Computed values

formula  space group  case  theory  calculated band gap [eV]
Pb3SnSeSTe2  Cm  1 + 1 superlattice  HSE06  0.95